Simulation summary

With r²SCAN, we obtain for anticotunnite dilithium oxide (-3% isotropic strain within the (100) plane) (remark: doubtful) an orientationally averaged effective hole mass (harmonic average) of 1.498 mₑ.

With GGA-PBEsol, we obtain for Ta₄ZrC₄ (No. 87) a mean atomic volume of 12.4 A^3/atom.

With HSE, we obtain for antiperovskite Sr₃GeO (No. 62) a refractive index at 193 nm of 1.221 and an extinction coefficient at 193 nm of 1.304.

With HISS, we obtain for RuCu₃Al₃ (No. 160) (+2% uniaxial deformation along [11-20]) a calculated energy band gap of 0.00 eV.

With BEEF-vdW, we obtain for Zr₂OF₅ (No. 139) a mean density of states in a window of roughly ±0.2 eV centred on EF of 0.529 states/eV per atom.

With GGA-PBEsol, we obtain for Tl₂LiMnH₆ (No. 164) a mean atomic volume of 11.6 A^3/atom.

Calculations on Nb₃GaN (No. 63) (+1.6% isotropic strain within the (001) plane) with HSE yield a mean density of states in a window of roughly ±0.2 eV centred on EF of 0.394 states/eV per atom, a strain energy of 9.078 meV per atom and an average of the two in-plane principal stresses (tension taken as positive) of 6.066 GPa.

Calculations on H4CrO2I2 (Pmna) (at 2.5 GPa) with revM06 yield an onset energy of strong light absorption (abs. coeff. 10/μm) of 5.038 eV, a reflectance (589 nm) of 8.488 %, a refractive index at 589 nm of 1.822, an extinction coefficient at 589 nm of 0.000, a refractive index at 193 nm of 2.021 and an extinction coefficient at 193 nm of 0.111.

Calculations on CoAu₄Cu₅ (No. 156) with LDA (remark: doubtful: it includes the strain energy of another functional's geometry) yield an enthalpy of formation of 0.18 eV/atom.

Calculations on bismuthyl fluoride (BiOF) (No. 166) with GGA-PBEsol yield a Hill shear modulus of 36.56 GPa, a modulus of elasticity (Hill average) of 95.46 GPa, a stiffness matrix element C11 of 152.9 GPa, a stiffness matrix element C12 of 67.76 GPa and a stiffness matrix element C13 of 54.06 GPa.

Calculations on Fe₆BSi₂ (No. 189) (+3% isotropic strain within the (0001) plane) with LDA yield a mean density of states in a window of roughly ±0.2 eV centred on EF of 0.829 states/eV per atom, a degree of spin polarisation around EF of -40.59 % and a maximum local spin moment of 2.046 μB.

With r²SCAN, we obtain for KScIn2Br6 (R3) (at 3 GPa) a calculated lowest direct band-gap energy E_dir of 2.911 eV.

Calculations on ZrPt₄S₇Se₃ (No. 156) (+0.8% isotropic strain within the (0001) plane) with MS-B86bl (remark: doubtful: the gap is so narrow that the bands may be crossed or inverted) yield a calculated lowest direct band-gap energy E_dir of 0.865 eV.

With r²SCAN, we obtain for cadmium monoxide (CdO) (No. 225) (+1.5% uniaxial deformation along [001]) a D_calc of 8.045 g/cm³, a mean nearest-neighbor separation of 2.351 Å, a minimum first-shell coordination distance d_min of Cd of 2.351 Å, a distance from cadmium to the furthest atom in its first coordination sphere of 2.398 Å and an average lateral strain of -0.466 %. As measured, unstrained CdO (halite, Fm-3m) has a density of 8.27 g/cm³ (calculated from molar volume).

Calculations on Zn2SeS (P-4m2) with LDA yield a mean atomic volume of 20.0 A^3/atom.

Calculations on Ti₇NbS₈ (No. 187) with PET-MAD-S 1.6 (machine-learned potential) yield a wavenumber of the lowest-lying optical phonon at the Brillouin zone centre (negative if imaginary) of 149.2 cm^-1.